DFT results

Crystal & Symmetry & Case & Functional & Remark & Result & lab value \\
\hline
Al$_{2}$InAsSb$_{2}$ & Cm & - & OFR2 & - & harmonic mean of the directional hole effective masses 0.151 m₀ & - \\
monoclinic Cu2SiS3 & Cc & - & DFT-PBEsol & - & harmonic mean of the directional hole effective masses 0.528 m₀ & - \\
Hg3MgS4 & Amm2 & - & DFT (r2SCAN) & - & harmonic mean of the directional hole effective masses 0.194 m₀; isotropic shear modulus μ (Hill approximation) 15.78 GPa; Young's modulus (Voigt–Reuss–Hill average) 43.44 GPa; Hill-averaged Poisson ratio 0.377; longitudinal sound velocity v$_{l}$ (polycrystalline) 3.584 km/s & - \\
C$_{4}$H$_{5}$N$_{3}$O$_{2}$ & P1 & +2% uniaxial strain along [010], other dimensions held & SOGGA & - & harmonic mean of the directional hole effective masses 1.764 m₀ & - \\
In2AlSb3 & Imm2 & - & DFT (LDA) & - & harmonic mean of the directional hole effective masses 0.057 m₀ & - \\
SrPdP2O6 & R3 & - & DFT-PBEsol & doubtful & harmonic mean of the directional hole effective masses 3.713 m₀ & - \\
CdSe & R$\bar{3}$m & on the lattice of CdTe & r2SCAN+D3(BJ) & - & harmonic mean of the directional hole effective masses 1.161 m₀; c$_{11}$ 48.42 GPa; c$_{12}$ 17.34 GPa; c$_{13}$ -2.57 GPa; c$_{33}$ -0.74 GPa & unstrained CdSe (P63mc): hole mass 0.6 m_e \\
H$_{6}$SeSBr$_{2}$ & R3m & +1% biaxial strain in the (0001) plane, other dimensions held & rev-vdW-DF2 & doubtful & harmonic mean of the directional hole effective masses 0.821 m₀ & - \\
TiPbAs$_{2}$O$_{8}$ & C2/m & +3% biaxial strain in the (010) plane & DFT (r2SCAN) & doubtful & harmonic mean of the directional hole effective masses 2.262 m₀ & - \\
BaO & Pm$\bar{3}$m & on the lattice of SrO & DFT (LDA) & - & harmonic mean of the directional hole effective masses 0.773 m₀ & - \\
Bi$_{3}$Tl$_{3}$Te$_{5}$Se & Cm & - & DFT (r2SCAN) & - & harmonic mean of the directional hole effective masses 0.207 m₀; isotropic shear modulus μ (Hill approximation) 14.56 GPa; Young's modulus (Voigt–Reuss–Hill average) 37.67 GPa; Hill-averaged Poisson ratio 0.294; longitudinal sound velocity v$_{l}$ (polycrystalline) 2.547 km/s & - \\
Ca$_{2}$Sr$_{2}$SiGe & Imma & -1.5% biaxial strain in the (001) plane & DFT (r2SCAN) & - & harmonic mean of the directional hole effective masses 0.362 m₀; strain energy 2.489 meV per atom; average in-plane stress (tensile positive) -0.818 GPa & - \\
CAtN & R3m & - & HSE06+D3 & doubtful & harmonic mean of the directional hole effective masses 1.092 m₀ & - \\
C$_{26}$H$_{18}$N$_{4}$Ni & Cmc2$_{1}$ & at 1.5 GPa & rVV10 & doubtful: the cell isn't fully relaxed & harmonic mean of the directional hole effective masses 4.097 m₀ & - \\
ZnMg$_{3}$Se$_{2}$Te$_{2}$ & Pmm2 & - & MS-B86bl & doubtful & harmonic mean of the directional hole effective masses 0.445 m₀ & - \\
C$_{10}$H$_{16}$N$_{2}$O$_{8}$Pd & P1 & - & rVV10 & doubtful & harmonic mean of the directional hole effective masses 8.979 m₀ & - \\